compound, system, theory, "ratio of coherences' conductivity κ_C to total lattice thermal conductivity at room temperature (Boltzmann equation, machine-learned force field) [%]", 4ph share of the total scattering rate of heat-carrying phonons at room temperature (phonon BTE with an ML potential) [%], "MFP below which phonons contribute 50% of κ_lat at room temperature (ML potential, BTE) [nm]", BTE-calculated a-axis lattice thermal conductivity κ_L at room temperature using a machine learning potential (MLP) [W/(m·K)], bb component of the lattice thermal conductivity tensor at room temperature (BTE with MLIP force constants) [W/(m·K)], "lattice thermal conductivity along the c axis at room temperature (BTE, MLIP) [W/(m·K)]", measured
chalcopyrite-ordered In0.5Ga0.5As, temperature: 300, "Boltzmann equation in PET-MAD, on a structure that the potential relaxed and DFT didn't", 1.09, 10.3, 232.2, 16.09, 16.09, 14.60, "In0.5Ga0.5As (alloy, F-43m): thermal conductivity = 0.05 W/(cm K) (polycrystal, lattice part, minimum of the alloy series)"